DFT results

- single layer of NbOI2-type NbOBr2, at +1% biaxial strain, relaxed from a polar start: HSE06 on r²SCAN+rVV10 geometries (remark: not checked against measurements) in-plane 2D polarization 157 pC/m, effective charge of a metal atom over its polar displacement 9.2 e